DFT results

optB88-vdW//rev-vdW-DF2 predicts that the reaction SiH2I2* → SiHI2* + H* on Si-terminated tetragonal MoSi2(112) precovered with 6.5 Br per nm² (1.24 nm² cell) (remark: the same calculation in rev-vdW-DF2 missed its lab check on clean surfaces' barriers; the surface itself rearranges; the layer rearranges into a higher form than its reference, and a lower one may exist; the layer has a lower arrangement that the search missed) has an Ea,rev (from separately adsorbed products) of 1.45 eV.
RPBE//rev-vdW-DF2 gives the loss of one H atom from adsorbed CH3CH2I to the Rh(111) surface, leaving CH2CH2I* and H*, at a PF3 precoverage of 3.0 per nm² (1.01 nm² cell) (remark: an adsorbed state may be short-lived; further bonds break past the saddle) an Ea,rev (from separately adsorbed products) of 0.41 eV.
optB88-vdW//rev-vdW-DF2 gives the reaction SiHCl3* → SiHCl2* + Cl* on Si-terminated CoSi2(111) precovered with 5.4 Co per nm² (1.12 nm² cell) (remark: the same calculation in rev-vdW-DF2 missed its lab check on clean surfaces' barriers; the program warned about an electronic state; DFT didn't follow the whole path) an Ea,rev (from separately adsorbed products) of 1.65 eV and a saddle-point energy with respect to the gaseous reactant of -0.74 eV.
RPBE//rev-vdW-DF2 gives the reaction WO2Cl2* + Si* → WO2Cl* + SiCl* on Si-terminated tetragonal WSi2(112) precovered with 12.9 O per nm² (1.24 nm² cell) (remark: the surface itself rearranges; the layer rearranges into a higher form than its reference, and a lower one may exist; an adsorbed state may be short-lived; the barrier may be far too high, as the path may not begin at the reactant's lowest pose; may include a further rebuilding of the surface; only an estimate, as no saddle converged) an Ea,rev (from separately adsorbed products) of 3.70 eV.
RPBE//rev-vdW-DF2 gives the reaction SiH3Cl* → SiH2Cl* + H* on Si-terminated Mo3Si(110) precovered with 7.4 Br per nm² (1.35 nm² cell) (remark: the layer rearranges into a higher form than its reference, and a lower one may exist) an Ea,rev (from separately adsorbed products) of 0.55 eV and a saddle-point energy with respect to the gaseous reactant of 1.96 eV.
rev-vdW-DF2 predicts that adsorbed SiH3Cl → adsorbed SiH3 + adsorbed Cl on Co/Si-terminated CoSi(100) bearing 0.6 iPr-dad ligands per nm² (1.56 nm² cell, iPr-dad: 1,4-diisopropyl-1,4-diazabutadiene) (remark: this method missed its lab check on clean surfaces' barriers) has an Ea,rev (from separately adsorbed products) of 0.60 eV and a saddle-point energy with respect to the gaseous reactant of -1.36 eV.
RPBE//rev-vdW-DF2 gives the Mo(N(CH3)2)4* → Mo(N(CH3)2)3* + N(CH3)2* step on C-covered Mo(321) (7.2 C atoms per nm²) (1.67 nm² cell) (remark: the surface itself rearranges; the top lies below the separated reactants or products) an Ea,rev (from separately adsorbed products) of 2.85 eV and a saddle-point energy with respect to the gaseous reactant of -1.53 eV.
rev-vdW-DF2 gives the surface reaction SiH4_ads → SiH3_ads + H_ads on Ru(0001) with 11.8 × 10¹⁴ cm⁻² of preadsorbed F (1.02 nm² cell) (remark: this method missed its lab check on clean surfaces' barriers; an adsorbed state may be short-lived; the barrier may be too high, as the path starts above the reactants' lowest state; the layer rearranges into a higher form than its reference, and a lower one may exist; a lower path, on which other bonds change too, may exist; the barrier may be too low, as DFT didn't follow the whole path) an Ea,rev (from separately adsorbed products) of 1.02 eV.
r²SCAN+rVV10//rev-vdW-DF2 gives the reaction SiH3Cl* → SiH2Cl* + H* on Si-terminated NbSi2(10-12) precovered with 16.3 F per nm² (1.53 nm² cell) (remark: the same calculation in rev-vdW-DF2 missed its lab check on clean surfaces' barriers; the surface itself rearranges; an adsorbed state may be short-lived; the layer rearranges into a higher form than its reference, and a lower one may exist; the layer has a lower arrangement that the search missed; the layer rearranges into a lower form than its reference; may include a further rebuilding of the surface; only an estimate, as no saddle converged) an Ea,rev (from separately adsorbed products) of 0.21 eV.
r²SCAN+rVV10//rev-vdW-DF2 predicts that the reaction SiH2Cl2* → SiH2Cl* + Cl* on Ru/Si-terminated CsCl-type RuSi(110) with 2.1 trimethylenemethane (tmm) per nm² preadsorbed (0.97 nm² cell, tmm: trimethylenemethane) (remark: the same calculation in rev-vdW-DF2 missed its lab check on clean surfaces' barriers; the barrier may be far too high, as the path may not begin at the reactant's lowest pose) has an Ea,rev (from separately adsorbed products) of 1.12 eV, a saddle-point energy with respect to the gaseous reactant of -0.82 eV and a ΔEa,app (covered − clean), with gas-phase reference states of 0.05 eV.
optB88-vdW//rev-vdW-DF2 predicts that the reaction SiH3CH3* → CH3* + SiH3* on Ni/Si-terminated NiSi(111) precovered with 1.9 Me-amd per nm² (1.54 nm² cell, Me-amd: N,N'-dimethylacetamidinate) (remark: the same calculation in rev-vdW-DF2 missed its lab check on clean surfaces' barriers; the layer rearranges into a higher form than its reference, and a lower one may exist; the barrier may be too high, as the path starts above the reactants' lowest state; the search may have missed a lower arrangement of the layer; only an estimate, as no saddle converged) has an Ea,rev (from separately adsorbed products) of 2.55 eV.
optB88-vdW//rev-vdW-DF2 gives the surface reaction SiH3Cl* → SiH2Cl* + H* over PtSi(011), Si-terminated, axes b < a < c, with a preadsorbed Si density of 15.8 per nm² (1.58 nm² cell) (remark: the same calculation in rev-vdW-DF2 missed its lab check on clean surfaces' barriers; the surface itself rearranges; the layer rearranges into a lower form than its reference; an adsorbed state may be short-lived; the search may have missed a lower arrangement of the layer) an Ea,rev (from separately adsorbed products) of 2.04 eV.